DFT results

Within HSE, the Ti–vacancy complex (Ti_Hf–V_O) in monoclinic HfO2 (charge 0, spin 1, on the O site with 3 Hf at a mean 2.08 Å, about C1 symmetry, nucleus: Hf with 7 O at 2.05 to 2.25 Å, 6.19 Å from the atom with the most spin) is found to have a net spin on the atom (in its Voronoi cell) of 0.003 electrons and a net d spin on the atom (in its PAW sphere) of 0.002 electrons.
A Co interstitial (Co_i) in diamond cubic Si (charge +1, spin 1, about Td symmetry, nucleus: Si with 4 Si at 2.35 to 2.36 Å, 4.73 Å from the atom with the most spin, mean of 4 alike) was studied in PBEsol on HSE06 geometries, where its net spin on the atom (in its Voronoi cell) equals -0.001 electrons.
The vacancy–O complex (V_Si–O_i) in 4H-SiC (4H polytype, charge +1, spin 1/2, on the hexagonal site of Si, about Cs symmetry, nucleus: Si with 4 C at 1.87 to 1.90 Å, 4.57 Å from the atom with the most spin, mean of 2 alike) was studied in PBEsol on HSE06 geometries (remark: a lower, rearranged state exists), where its net spin on the atom (in its Voronoi cell) equals 0.008 electrons.